Calculations on a Zn atom (bonded to 4 O; 2.43 Å from the defect) at interstitial H (charge -1; as a hydroxyl; nearest metals Zn at 2.2 Å, Zn at 2.4 Å, In at 2.6 Å, In at 2.6 Å and In at 2.7 Å) in amorphous In-Zn oxide (In:Zn = 1:1) with LAK on r2SCAN geometries (remark: such values missed their lab check; a learned potential made the glass; metals trap two of the electrons, and in HSE06 such forms are almost never as stable as charge +1; includes a lasting rearrangement of the glass) yield a quadrupole coupling C_Q of ⁶⁷Zn of -17.8 MHz. With LAK on r2SCAN geometries, we obtain for a Zn atom (bonded to 4 O; 3.74 Å from the defect) at interstitial H (charge -1; as H on metal; nearest metals Ga at 1.6 Å, Zn at 2.4 Å, Ga at 3.0 Å, Ga at 3.2 Å and Zn at 3.3 Å) in amorphous gallium zinc oxide with an atomic Ga:Zn ratio of 1:1 (remark: such values missed their lab check; a learned potential made the glass; usually not the lowest form at this charge) a quadrupole coupling C_Q of ⁶⁷Zn of 25.5 MHz. With r2SCAN, we obtain for a Zn atom (bonded to 4 O at 1.91 to 2.06 Å) (the lower in coupling of 2 such) in amorphous indium zinc oxide with an atomic In:Zn ratio of 1:3 (defect-free, quenched sample 4) (remark: such values missed their lab check; a learned potential made the glass) a quadrupole coupling C_Q of ⁶⁷Zn of -16.4 MHz and a field-gradient asymmetry η of 0.86. Calculations on a Zn atom (bonded to 4 O; 3.58 Å from the defect) at an O vacancy (charge +2; the missing O was bonded to 1 In, 1 Ga and 2 Zn; nearest metals Zn at 2.0 Å, Ga at 2.1 Å, In at 2.3 Å, Zn at 2.8 Å and Zn at 3.0 Å) in amorphous oxide with a metal composition of In:Ga:Zn = 5:1:6 with r2SCAN (remark: such values missed their lab check; a learned potential made the glass) yield a quadrupole coupling C_Q of ⁶⁷Zn of -8.3 MHz and a field-gradient asymmetry η of 0.89. Calculations on a Zn atom (bonded to 4 O at 1.88 to 2.06 Å) (the higher in coupling of 2 such) in amorphous oxide with a metal composition of In:Ga:Zn = 2:1:1 (defect-free, quenched sample 3) with r2SCAN with semicore states (remark: such values missed their lab check; a learned potential made the glass; the sign means little, as η is near 1) yield a quadrupole coupling C_Q of ⁶⁷Zn of -21.0 MHz. With r2SCAN, we obtain for a Zn atom (bonded to 4 O; 3.94 Å from the defect) at interstitial H (charge -1; as a hydroxyl; nearest metals Zn at 2.5 Å, Ga at 2.7 Å, In at 2.9 Å, Ga at 3.3 Å and Ga at 3.6 Å) in InGaZnO4 (amorphous, low density, 5.24 g/cm³) (remark: such values missed their lab check; a learned potential made the glass; metals trap two of the electrons, and in HSE06 such forms are almost never as stable as charge +1; includes a lasting rearrangement of the glass) a quadrupole coupling C_Q of ⁶⁷Zn of 44.6 MHz and a field-gradient asymmetry η of 0.34. Calculations on a Zn atom (bonded to 6 O at 2.04 to 2.25 Å) in amorphous oxide with a metal composition of In:Ga:Zn = 1:1:2 (defect-free, quenched sample 3) with r2SCAN with semicore states (remark: such values missed their lab check; a learned potential made the glass) yield a quadrupole coupling C_Q of ⁶⁷Zn of 8.0 MHz. Calculations on a Zn atom (bonded to 5 O at 1.94 to 2.28 Å) in amorphous oxide with a metal composition of In:Ga:Zn = 4:1:1 (defect-free, quenched sample 1) with r2SCAN with semicore states (remark: such values missed their lab check; a learned potential made the glass) yield a quadrupole coupling C_Q of ⁶⁷Zn of -33.8 MHz.